| Formula | Space group | Method | Result |
|---|---|---|---|
| YMnSi | P4/nmm, No. 129 | r2SCAN+rVV10 | G 67 GPa; modulus of elasticity 160 GPa |
| Lu2PtSi2 | C2/m, No. 12 | r2SCAN | mean atomic volume 19 Å^3/atom |